- monoclinic GeSiN2O (No. 9), (010) slab, slab thickness = 8.6 Å: PBE+D3(BJ) (remark: doubtful: it includes the strain energy of another functional's geometry) surface energy per unit area 1.95 J/m2
- h-MgO (P63/mmc), (0001) surface, 8.5 Å film: rigid-ion Morse (force field) surface energy per unit area 0.88 J/m2 [measured: MgO (Fm-3m): mean surface energy = 1 J/m² (298 K, in vacuum or inert gas)]
- CsCl-type AlNi, (110) slab, slab thickness = 22.5 Å: EAM (force field) surface energy per unit area 1.89 J/m2
- tetragonal Ga3AsSb2 (No. 119), (100) slab, slab thickness = 8.4 Å: PBEsol surface energy per unit area 0.57 J/m2
- tetragonal ordered W0.2Mo0.8 (No. 87), (110) slab, slab thickness = 4.9 Å: r2SCAN (remark: doubtful: it includes the strain energy of another functional's geometry) surface energy per unit area 3.35 J/m2
- NiTi (P21/m), (010) surface, 11.9 Å film: CHGNet 0.3.0 (machine-learned potential) surface energy per unit area 1.27 J/m2
- monoclinic magnesium metasilicate (No. 12), (100) slab, slab thickness = 10.3 Å: PBEsol surface energy per unit area 1.13 J/m2
- TiAl2 (Cmmm), (010) surface, 6.0 Å film: PBE (remark: doubtful: it includes the strain energy of another functional's geometry) surface energy per unit area 1.55 J/m2
- trigonal Pd2AuSn2 (No. 156), (11-20) slab, slab thickness = 8.9 Å: WC (remark: doubtful: it includes the strain energy of another functional's geometry) surface energy per unit area 1.04 J/m2
- D023 titanium trialuminide, (100) slab, slab thickness = 3.9 Å: PET-OMat-S (machine-learned potential) surface energy per unit area 1.61 J/m2
- tetragonal Li2MnCoAs2 (No. 115), (001) slab, slab thickness = 12.4 Å: PBE (remark: doubtful) surface energy per unit area 0.33 J/m2
- hexagonal tungsten mononitride (No. 186), (10-10) slab, slab thickness = 5.0 Å: PET-OMat-S (machine-learned potential) surface energy per unit area 0.86 J/m2
- monoclinic NbTe2 (C2/m), (010) surface, 7.2 Å film: PBEsol surface energy per unit area 0.77 J/m2
- HfTiN2 (P4/mmm), (110) surface, 10.9 Å film: PBEsol surface energy per unit area 1.53 J/m2
- Bh CoPt, (11-20) slab, slab thickness = 8.0 Å: PBEsol surface energy per unit area 2.46 J/m2
- tetragonal Sr2TiSnO6 (No. 87), (100) slab, slab thickness = 8.5 Å: PBE surface energy per unit area 0.97 J/m2